crystal, space group, system, method, remark, highest optical phonon frequency at Γ [cm-1]
CoNiAl₂, P4/mmm, ε_biax = +2.4% in the (100) plane, EAM (force field), without LO-TO splitting, 341
WMoO₆, Pmm2, -, PET-OMat-S (machine-learned potential), without LO-TO splitting, 917